Calculations on the fluorine-on-oxygen substitutional defect in InGaZnO$_4$ (amorphous, 3 K/ps cooling) (q = +1, fluoride, d(F–In) = 2.19 Å, 2.20 Å, 2.40 Å) with DFT-r2SCAN (remark: a learned potential made the glass) yield a highest harmonic wavenumber of the defect's atoms, with the host held of 418 cm-1 and a Bader charge of that F of -0.80 e.